| formula | space group | system | method | remark | surface energy per unit area [J/m²] |
|---|---|---|---|---|---|
| Ta8Ti (100) | I4/mmm, #139 | film 9.8 angstroms in thickness | PET-MAD-S 1.6 (machine-learned potential) | - | 2.80 |
| wolframite-type gallium niobate (001) | - | film 9.9 angstroms in thickness | TM | doubtful: it includes the strain energy of another functional's geometry | 1.45 |
| LaMg3 (0001) | P6_3/mmc, #194 | film 5.2 angstroms in thickness | PBEsol | - | 0.83 |
| CuNi8Co4 (100) | C2/m, #12 | film 7.7 angstroms in thickness | r2SCAN | - | 2.66 |
| PdCoGe2Si2 (11-20) | R3m, #160 | film 5.9 angstroms in thickness | r2SCAN+rVV10 | - | 1.40 |
| K5RbAs2 (11-20) | P3m1, #156 | film 8.7 angstroms in thickness | LDA | doubtful: it includes the strain energy of another functional's geometry | 0.30 |
| SnRh8 (001) | I4/mmm, #139 | film 7.7 angstroms in thickness | AM05 | doubtful: it includes the strain energy of another functional's geometry | 2.51 |
| GaCa5 (110) | P4/mmm, #123 | film 10.6 angstroms in thickness | optB88-vdW | doubtful: it includes the strain energy of another functional's geometry | 0.73 |
| Sc6Sb5Te (010) | C2/m, #12 | film 12.3 angstroms in thickness | r2SCAN | - | 1.18 |
| Zn2MgO3 (11-20) | P-3m1, #164 | film 4.5 angstroms in thickness | OFR2 | doubtful: it includes the strain energy of another functional's geometry | 2.01 |
| CsAg3Se2 | C2/m | (100) surface, 22.8 Å film | CHGNet 0.3.0 (machine-learned potential) | - | 0.14 |
| ZnLaMg (10-10) | P-62m, #189 | film 6.4 angstroms in thickness | HSE06 | doubtful: it includes the strain energy of another functional's geometry | 1.02 |
| α-thorium tetrachloride (100) | - | film 6.4 angstroms in thickness | r2SCAN | doubtful: the cells may differ in a second way, such as a distortion that only some of them made, so their differences needn't come from the stated change | 0.12 |
| Y3AuZn2 | P-3m1 | (10-10) surface, 13.0 Å film | HSE12 | doubtful: it includes the strain energy of another functional's geometry | 1.28 |
| Ru4Ir5 | I4/mmm | (100) surface, 8.1 Å film | PBEsol | - | 3.47 |
| Pd3Mo (11-20) | R-3m, #166 | film 4.1 angstroms in thickness | HSE06 | doubtful: it includes the strain energy of another functional's geometry | 1.78 |
| Al2Mo (001) | Cmcm, #63 | film 5.5 angstroms in thickness | HISS | doubtful: it includes the strain energy of another functional's geometry | 2.61 |
| UNi2P2 | I4/mmm | (100) surface, 7.4 Å film | CHGNet 0.3.0 (machine-learned potential) | - | 1.03 |
| CaLaPd4Ge2 | P-6m2 | (11-20) surface, 10.9 Å film | PET-OMat-S (machine-learned potential) | - | 0.91 |
| L12 Rh3Ta (111) | - | film 8.9 angstroms in thickness | PBEsol | - | 2.76 |
| Ir2SrGe2 (100) | I4/mmm, #139 | film 4.2 angstroms in thickness | r2SCAN | - | 1.45 |
| AuCuCs2Cl2Br4 (100) | I4/mmm, #139 | film 11.2 angstroms in thickness | HSEsol | doubtful: it includes the strain energy of another functional's geometry | 0.12 |
| PdMg2 (101) | I4/mcm, #140 | film 6.3 angstroms in thickness | HSE06 | doubtful: it includes the strain energy of another functional's geometry | 1.03 |
| Pt2YBa (110) | P4/mmm, #123 | film 7.5 angstroms in thickness | r2SCAN | - | 0.80 |